Computed values

When the RbLi2YCl6(11-20) surface (space group No. 148) (13.0 Å film) is calculated with PBEsol, the calculated energy band gap is 4.59 eV.
When a neutral Sc vacancy defect (site 3 of 3) in YSc3In2N6 (space group No. 5) (36-atom cell) is calculated with mBEEF, the calculated largest energy gap near the Fermi level is 1.868 eV and the calculated HOMO-LUMO gap is 0.000 eV.
We ran PBEsol on the PbCdSTe(11-20) surface (space group No. 160) (6.3 Å film) and found that its E_vac − E_CBM is 3.25 eV.
We ran rev-vdW-DF2 on the (10-11) surface of Ni2CuAl4 (space group R-3m) (10.4 Å film) (remark: doubtful: it includes the strain energy of another functional's geometry) and found that its surface formation energy is 1.93 J/m2.
When a neutral V-on-Al antisite in Zr2VAl3 (space group R-3m) (24-atom cell, from the pure elements) is calculated with PBEsol, the formation enthalpy is 0.74 eV.
When a neutral O interstitial in ScBiRu2O6 (space group No. 146) (30-atom cell) is calculated with rVV10 (remark: doubtful: the average over energy may be far from the value at the Fermi level itself, and can even change the other way), the density of states within about 0.4 eV of the Fermi energy is 0.634 states/eV per atom.
When the Rb2PBr5(100) surface (space group No. 107) (11.6 Å film) is calculated with r2SCAN, the E_vac − E_CBM is 3.34 eV.
When Sc3NiZn2 (space group No. 12) is calculated with r2SCAN, the density of states within about 0.4 eV of the Fermi energy is 0.666 states/eV per atom.
When Bi substituting for Au in Pd2AuSe3 (space group P-3m1) (1 in 6) is calculated with r2SCAN, the unit cell dimension a is 7.433 Å, the c lattice constant is 5.099 Å, the mean dopant–neighbour distance over the 6 closest atoms is 2.911 Å and the ΔV/V (per-atom volumes) is 1.597 %.
We ran HISS on a neutral S vacancy (site 2 of 5) in a sheet of WMo2S5Te (27-atom cell) (remark: doubtful) and found that its ionization potential (IP) is 5.41 eV.
We ran r2SCAN+D3(BJ) on PdAu5Cu4 (space group No. 65) and found that its calculated energy band gap is 0.00 eV.
We ran HSE06 on the Ca2FeN2(001) surface (space group No. 12) (11.2 Å film) (remark: not the ground state) and found that its highest spin moment of any atom is 2.692 μB.
We ran r2SCAN on the Ti4Co5Ag(110) surface (space group No. 123) (4.2 Å film) and found that its surface formation energy is 1.92 J/m2.
We ran PBEsol on the Ge3Se2Te(010) surface (space group No. 11) (10.1 Å film) and found that its ionization potential (IP) is 4.70 eV.
We ran r2SCAN on the neutral N interstitial in ScGe3 (space group No. 63) (32-atom cell) and found that its density of states within about 0.4 eV of the Fermi energy is 0.300 states/eV per atom.
We ran PBEsol on the PtNi2CuAl4(110) surface (space group No. 99) (6.2 Å film) and found that its work function φ is 4.81 eV.